According to GW (G0W0 from PBE), wurtzite AlP in P6_3mc has a calculated E_g of 2.8 eV. Experimentally, AlP (F-43m) has a band gap of 2.45 eV (300 K, indirect).
According to optB88-vdW, ScAgCs2Cl6 in Fm-3m has a calculated E_g of 3.3 eV.
At the PBEsol level, AlSc2N3 in Immm (under biaxial strain of +1% in the (001) plane, other dimensions fixed) shows a calculated E_g of 0.5 eV.
At the revPBE level, ZrGeSi4N8 in F-43m shows a calculated E_g of 3.0 eV.
According to HSE06@PBE, Al2GaP3 in Cmc2_1 (Cmc21 site ordering, fraction of unlike pairs = 44%) has a calculated E_g of 2.5 eV.
At the PBEsol level, Ni2NCl in P-4m2 shows a calculated E_g of 0.0 eV.
At the HSE06@PBE level, a sheet of Sb2Se2Te (+0.75% uniaxial strain in its plane, at right angles to a shortest lattice vector) shows a calculated E_g of 1.2 eV.
According to TPSS, Sr2TiRuO6 in P4/mmm (at 1.5 GPa) has a calculated E_g of 0.0 eV.
According to HSE06@PBE, Al2Ga2PAs3 in P-4m2 (+1% (001) biaxial strain) has a calculated E_g of 1.8 eV.
According to HSE06, normal spinel SnMg2O4 in Fd-3m has a calculated E_g of 3.5 eV.
At the PBE level, Pb2TiSnO6 in Pmm2 (+1.5% biaxial strain in the (100) plane) shows a calculated E_g of 1.8 eV.
At the PBE level, Co3Mo3Nb2 in Amm2 shows a calculated E_g of 0.0 eV.
At the PW91 level, BiHg3 in Fm-3m shows a calculated E_g of 0.0 eV.
At the r2SCAN level, anti-NiAs-type NbN (at 10 GPa) shows a calculated E_g of 0.0 eV. Measurements on NbN (phase not stated) at ambient pressure find a band gap of 0 eV (a metal, no gap).
At the PBE level, Zn2SnO4 in Fd-3m (on the lattice of Cd2SnO4) shows a calculated E_g of 0.0 eV.
According to GW (G0W0 from PBE), CuAu-ordered AlGaN2 in P-4m2 has a calculated E_g of 4.3 eV.
At the HSE06@PBE level, GeBi4Te7 in P-3m1 (at 4 GPa) (remark: doubtful: the step to a band edge, which was taken from another method's bands, may not hold here) shows a calculated E_g of 0.5 eV. As measured, GeBi4Te7 (P-3m1) at ambient pressure has a band gap of 0.21 eV (electrical resistivity).
According to HSEsol, a freestanding sheet of Pb3GeSSe2Te (+1.5% uniaxial strain along the shortest lattice vector, other dimensions fixed) has a calculated E_g of 1.5 eV.
According to HSE06@PBE, pyrochlore Bi2Sn2O7 in Fd-3m (+4.5% biaxial strain in the (001) plane) has a calculated E_g of 3.5 eV. Experimentally, unstrained Bi2Sn2O7 (phase not stated) has an optical gap of 2.79 eV (powder, direct-transition Tauc plot, UV-vis diffuse reflectance).
According to PBE+D3(BJ), InB7N8 in Cmm2 has a calculated E_g of 2.5 eV.
According to PBE, SiGe in Iba2 has a calculated E_g of 0.0 eV. Experimentally, Si0.5Ge0.5 (alloy, amorphous) has an optical gap of 1.43 eV (film, hydrogenated a-Si,Ge:H, about 50 at.% Ge, magnetron sputtered, Tauc plot).
At the AM05 level, InScO3 in R3c shows a calculated E_g of 2.8 eV.
At the HSE06@PBE level, Hf2BiKO6 in Pmm2 (+3% [010] uniaxial strain) shows a calculated E_g of 4.7 eV.
At the PBEsol level, Ag13Mg3 in P4mm shows a calculated E_g of 0.0 eV.
At the PBE level, GaAlSbBi in P3m1 (+1.5% (0001) biaxial strain) shows a calculated E_g of 0.0 eV.
At the PBE level, Zn4SSe2Te in P3m1 (+0.8% (0001) biaxial strain) shows a calculated E_g of 0.3 eV.
At the revTPSS level, a freestanding sheet of Ga2InSb3Te9 shows a calculated E_g of 0.0 eV.
According to r2SCAN+rVV10, TiS2 in P-3m1 (+3% (0001) biaxial strain) has a calculated E_g of 0.2 eV. When unstrained TiS2 (P-3m1) is measured, the band gap is 0.2 eV (approximate, degenerate semiconductor).
At the LDA level, Mg2LiGe in Fm-3m (fixed LiAg2Ge cell) shows a calculated E_g of 0.0 eV.
According to PBE, Pd6Ge2Si in P-6 (under +1.5% shear between [0001] and [11-20]) has a calculated E_g of 0.0 eV.
According to PBEsol, GaAlCdS4 in P2 has a calculated E_g of 2.3 eV.
According to r2SCAN, Ru6LaLuSi4 in P6/mmm (at 4.5 GPa) has a calculated E_g of 0.0 eV.